Computed values

LAK predicts that ZrTa5C6 in C2/m has a N(E) within ~0.4 eV of E_F of 0.281 states/eV per atom. rVV10 gives SnWS2Se2 in Cm a N(E) within ~0.2 eV of E_F of 0.251 states/eV per atom.